DFT results

| compound | space group | system | method | remark | result |
|---|---|---|---|---|---|
| Ru2V3 | P4/mmm, #123 | (110)-oriented surface, 8.4 Å thin film | hybrid DFT (HSE06) | - | WF 4.72 eV |
| Mo6S7Br | P1, #1 | near configuration | hybrid DFT (HSE06) | doubtful: it includes the strain energy of another functional's geometry | binding energy E_b of the defect pair (negative for attraction) 0.319 eV |
| Zn3Y | - | (001) thin film, ~10 Å thick, outermost Zn replaced by Cd | optB88-vdW | - | WF 3.28 eV |
| CsCdZn3As3 | Pmm2 | neutral Zn interstitial, 32-atom cell | PBEsol+D3 | doubtful | total magnetic moment per cell 0.295 μB; largest atomic spin magnetic moment 0.054 μB |
| Ta3Si | I-4, #82 | (100)-oriented surface, 10.2 Å thin film | optB88-vdW | - | DOS within ~0.2 eV of E_F 0.772 states/eV per atom |
| Ir4TaMg3 | P4/mmm, #123 | Mg_Ta×, 32-atom host supercell | DFT (PBEsol) | - | DOS within ~0.4 eV of E_F 0.376 states/eV per atom |
| Ta2VPd9 | P4/mmm | neutral Pd-on-Ta antisite, 24-atom cell | DFT (r2SCAN) | not the ground state | DOS within ~0.4 eV of E_F 0.441 states/eV per atom; electron spin polarization in an energy window around E_F 42.89 %; total magnetic moment per cell 3.732 μB; largest atomic spin magnetic moment 1.986 μB |
| Ga4Al3Sb7 | P1 | Si substituting for Al (site 1 of 2), 1 in 6 | optB88-vdW | doubtful: it includes the strain energy of another functional's geometry | energy of substitution 1.46 eV |
| NiCo3 | P63/mmc, #194 | - | vdW-DF-cx | - | DOS within ~0.4 eV of E_F 0.868 states/eV per atom; electron spin polarization in an energy window around E_F -54.22 %; largest atomic spin magnetic moment 1.630 μB |
| ZnMgSi2O6 | C2/c, #15 | (001)-oriented surface, 7.4 Å thin film | MACE-MPA-0 (machine-learned potential) | - | surface energy σ 1.34 J m⁻² |
| VHfO4 | C2/m, #12 | - | vdW-DF2 | - | largest atomic spin magnetic moment 0.943 μB |
| Ta2IrGa3 | P63/mmc | - | DFT (r2SCAN) | doubtful: the average over energy may be far from the value at the Fermi level itself, and can even change the other way | DOS within ~0.4 eV of E_F 0.468 states/eV per atom |
| YS2 | C2/m | - | r2SCAN+D3(BJ)-ATM | - | calculated max. energy gap near E_F 2.188 eV; calculated energy separation between the highest filled and lowest empty states 2.188 eV |
| BiPd2 | P-62m, #189 | (10-10)-oriented surface, 20.0 Å thin film | hybrid DFT (HSE06) | - | DOS within ~0.2 eV of E_F 0.392 states/eV per atom |
| Pt6Hf4Cd3Mg | Pm, #6 | - | DFT (r2SCAN) | - | mean separation ⟨d⟩ between magnesium and its 11 closest neighbors 2.986 Å; mean separation ⟨d⟩ between cadmium and its 11 closest neighbors 2.977 Å |
| ScYAs | P4/nmm, #129 | - | DFT (r2SCAN) | - | DOS within ~0.2 eV of E_F 0.733 states/eV per atom |
| LaTl2BiSe4 | P2/m | - | DFT (r2SCAN) | - | Debye temperature (elastic) 177.7 K |
| InAuMgCa | - | (110) thin film, ~12 Å thick, indexed on the ordered crystal's axes | hybrid DFT (HSE06) | - | DOS within ~0.2 eV of E_F 0.432 states/eV per atom |
| SnZrSe4 | Cmc21, #36 | nanosheet, layer count 2 | HSE12s | - | E_vac − E_VBM 5.31 eV |
| ZrSn2F8 | C2/m, #12 | nanosheet, layer count 2 | SCAN+rVV10 | - | electron affinity 2.22 eV |
| Al4Ni2Co | R-3m, #166 | (0001)-oriented surface, 6.5 Å thin film | SCAN+rVV10 | - | calculated electronic band gap 0.00 eV |
| Ti2ZrN3 | P-3m1, #164 | H_i×, 48-site supercell, all Δμ = 0 relative to the elemental phases | DFT (r2SCAN) | - | formation enthalpy 1.81 eV |
| Al2Mg2Se5 | P-3m1, #164 | nanosheet, layer count 2 | HSE06+D3 | - | average nearest-neighbor distance 2.451 Å; vertical distance between the top and bottom atoms 28.70 Å; average interlayer spacing 16.06 Å |
| CrAlSe3 | Cmc21 | - | DFT (LDA) | - | calculated electronic band gap 0.49 eV |